| Formula | Symmetry | System | Method | Remark | Result |
|---|---|---|---|---|---|
| ScGeBiTe4 | R3m | - | r²SCAN+rVV10 | - | unit-cell parameter a 4.241 angstrom; c-axis length 41.36 angstrom; theoretical density 6.473 g/cm3; mean NN distance 2.950 angstrom; avg. interlayer spacing 13.79 angstrom |
| rhombohedral BiI3 | No. 148 | isolated sheet, 2 layers | PBE+D3(BJ) | - | electron affinity (EA) 3.93 eV |
| Cu6Br5Cl | P31m | - | LDA | - | V/N 20.7 Å^3/atom |
| ThSb2 | - | (100) slab, about 9 Å thick, with P for the outermost Sb | GGA-PBEsol | - | mean NN distance 2.908 angstrom; geometric thickness (center to center of the outermost atoms) 6.450 angstrom; nearest-neighbour separation between a substitutional atom and the host film 2.714 angstrom |
| Bi2IBr | C2/m | - | PBE+D3(BJ) | - | V/N 37.4 Å^3/atom |
| (010) ordered Zr0.5Ti0.5Si surface | No. 11 | 7.4 Å film | rVV10 | - | calculated bandgap energy 0.00 eV |
| 1T-HfS2 | P-3m1 | sheet, 3 layers | PBE+D3(BJ) | - | calculated min. direct gap 1.916 eV |
| HfTiGe2Si2 | C2 | (100) surface, 4.4 Å film | GGA-PBEsol | - | mean NN distance 2.543 angstrom; slab thickness between the outermost nuclei 2.905 angstrom; closest atom–atom distance 2.505 angstrom |
| (001) Ca2CuO3 surface | No. 71 | 12.0 Å film | r²SCAN+D3(BJ) | doubtful | density of states within about 0.2 eV of the Fermi energy 0.110 states/eV per atom |
| InAs | - | (110) slab, about 9 Å thick, with P for the outermost As | HSE06@PBE | - | ionization potential (IP) 5.45 eV |
| 6H-ZnS | P63mc | neutral Zn interstitial, 36-atom cell, Zn-rich | PBE+D3 | doubtful: it includes the strain energy of another functional's geometry | formation energy E_f 2.86 eV |
| (11-20) LuHf2Zr surface | No. 187 | 6.4 Å film | GGA-PBE | doubtful: it includes the strain energy of another functional's geometry | surface energy σ 1.55 J/m² |
| I-Cu2WS4 | I-42m | sheet, 2 layers | HSE03 | - | ionization potential (IP) 6.30 eV |
| MgSc | No. 166 | neutral Mg_i, 32-atom cell | r²SCAN | - | density of states within about 0.4 eV of the Fermi energy 0.865 states/eV per atom |
| GaScAl2O6 | R3 | neutral Al vacancy (site 2 of 2), 40-atom cell | GGA-PBE | - | avg. 1NN radial relaxation around the defect (+ outward, − inward) 0.215 angstrom; largest displacement magnitude among host-lattice atoms 0.254 angstrom |
| YMoSe3 | No. 156 | isolated sheet, 2 layers | PBE+rVV10L | - | net magnetization 0.24 Bohr magnetons per atom |